At the non-spin-polarized r2SCAN+rVV10//rev-vdW-DF2 in VASP level, CH2CO(ads) → CH2C(ads) + O(ads) on the Rh(111) surface (remark: the same calculation in rev-vdW-DF2 missed its lab check; these minima needn't be the lowest) shows a forward energy barrier measured from the nearest reactant-side minimum along the reaction path of 1.394 eV and a reverse activation barrier from the local minimum immediately after the transition state of 1.435 eV.
According to non-spin-polarized r2SCAN+rVV10//rev-vdW-DF2, the reaction CH3CH2C(O)CHCHCHCH* → CH3CH2C(O)CHCHCCH* + H* on Mo(110) (remark: the same calculation in rev-vdW-DF2 missed its lab check; these minima needn't be the lowest) has a forward energy barrier measured from the nearest reactant-side minimum along the reaction path of 0.080 eV and a reverse activation barrier from the local minimum immediately after the transition state of 1.109 eV.
At the non-spin-polarized r2SCAN+rVV10//rev-vdW-DF2 level, the reaction SiHCl2* → SiCl2* + H* on tetragonal WSi2(112) (remark: the same calculation in rev-vdW-DF2 missed its lab check; these minima needn't be the lowest) shows a forward energy barrier measured from the nearest reactant-side minimum along the reaction path of 0.581 eV and a reverse activation barrier from the local minimum immediately after the transition state of 0.835 eV.
At the non-spin-polarized r2SCAN+rVV10//rev-vdW-DF2 in VASP level, CO2(ads) → CO(ads) + O(ads) on the Ir(211) surface (remark: the same calculation in rev-vdW-DF2 missed its lab check; these minima needn't be the lowest) shows a forward energy barrier measured from the nearest reactant-side minimum along the reaction path of 0.112 eV and a reverse activation barrier from the local minimum immediately after the transition state of 1.293 eV.